Al2GaAs3 (R3), on the lattice of Al2GaP3 by HSE => calculated band gap Eg 2.02 eV
BeZn₃S₄ (P-43m, No. 215), -0.8% strain applied along the [001] axis by r²SCAN => calculated band gap Eg 3.38 eV
TiCuAl₂ (P4/mmm, No. 123), at the lattice parameters of ScCuAl₂ by LDA+SOC => calculated band gap Eg 0.00 eV
MgHg4Se2Te3 (I-4m2) by HISS => calculated band gap Eg 0.57 eV
Nb₂W₃ (R-3m, No. 166) by HSE => calculated band gap Eg 0.00 eV
LaLuCu₂O₂Se₂ (P4mm, No. 99), -1.6% strain applied along the [100] axis by r²SCAN => calculated band gap Eg 1.48 eV
CaMg₅P₄ (P-3m1, No. 164) by GGA-PBEsol => calculated band gap Eg 1.14 eV
Mo₂S₂SeTe (P3m1, No. 156) by rMS-RPBEl => calculated band gap Eg 0.00 eV